First-principles data

When MnCo5P (P4/mmm) is calculated with DFT-r2SCAN (remark: doubtful), the E_form is -0.02 eV/atom.

When RuCu4Al5 (P4/mmm) is calculated with SOGGA, the E_form is -0.32 eV/atom.

We ran DFT-HSE06 on tetragonal YNiLiSi2 (I-4m2) and found that its E_form is -0.68 eV/atom.

When rhombohedral Sn3C (R-3m) is calculated with DFT-r2SCAN, the E_form is 0.58 eV/atom.

When stannite-type Zn2CuInS4 is calculated with DFT (LDA), the E_form is -0.74 eV/atom.

When trigonal KBiS2 (P-3m1) is calculated with DFT-PBEsol, the E_form is -0.80 eV/atom.

When tetragonal Zr2PtAu (P4/mmm) is calculated with PET-MAD-S 1.6 (machine-learned potential) (remark: doubtful: it relaxed to a cell whose proportions differ from the given one's by over 8%), the E_form is -0.74 eV/atom.

When tetragonal WCu2In (P4/mmm) is calculated with DFT-PBEsol, the E_form is 0.29 eV/atom.